Simulation summary

Within LDA on r2SCAN+rVV10 geometries, a substrate-free ZrO₂ film with a thickness of 8 cation layers, cut parallel to the (101) plane of the polar Pca21 crystal (polar c axis, 1 NH substituting for O per face in a 37 Å² surface cell) (remark: not checked against measurements; includes the effect of the field from its faces' net charge; it may have no barrier to the lower form; only metastable) is found to have a surface excess energy per unit area, averaged over the top and bottom surfaces and referenced to the crystal and free NH₃ and H₂O at 0 K of 2.421 J m-2, an energy above the monoclinic bulk (space group P21/c), with NH₃ and H₂O referenced to the free molecules at 0 K of 740.5 meV per cation and a surface functionalization energy per O replaced by NH (from the bare film, reactant NH₃, byproduct H₂O, negative if downhill) of 0.921 eV.

Within LDA on r2SCAN+rVV10 geometries, a substrate-free HfO₂ film with a thickness of 5 cation layers, cut parallel to the (111) plane of the polar Pca21 crystal (bulk P ∥ c, clean slab) (remark: not checked against measurements; includes the effect of the field from its faces' net charge) is found to have a surface excess energy per unit area relative to the parent crystal, averaged over both sides of 1.669 J m-2 and a relative energy with the bulk monoclinic (P21/c) phase set to zero of 516.4 meV per cation.

Within HSE06 on r2SCAN+rVV10 geometries, a free-standing (101) film of 8 cation layers cut from polar orthorhombic (Pca21) Hf0.5Zr0.5O2 (polar axis c, Hf and Zr in alternate planes, at -3% biaxial strain, bare, faces named by its polarization as cut) (remark: not checked against measurements; the film left that phase as it relaxed, and what it became depends on the search) is found to have a surface excess energy per unit area, averaged over both sides and referenced to the equally strained crystal of 1.620 J m-2, an E_rel (ref. bulk m-phase, P21/c, at zero strain) of 582.6 meV per cation and an E_vac(P+ face) − E_vac(P− face) of -0.21 eV.